First-principles data

crystal & symmetry & system & method & result \\
\hline
CuGePS & R3m, rhombohedral & - & PBEsol & density of states within about 0.2 eV of the Fermi level 0.083 states/eV per atom; shear modulus (Hill average) 40.97 GPa; Young's modulus (Hill average) 106.5 GPa; elastic constant C11 142.7 GPa; elastic constant C12 66.88 GPa; elastic constant C13 49.78 GPa \\
CuNiTi$_{4}$ & P4/mmm, tetragonal & - & r2SCAN+rVV10 & density of states within about 0.2 eV of the Fermi level 0.626 states/eV per atom \\
Cu$_{2}$V$_{3}$ & I4/mmm, tetragonal & - & HSE12s & density of states within about 0.2 eV of the Fermi level 0.539 states/eV per atom \\
ScCaS$_{2}$ & P6$_{3}$/mmc, hexagonal & with the lattice vectors of CaYS$_{2}$ & MS2 & density of states within about 0.2 eV of the Fermi level 0.487 states/eV per atom \\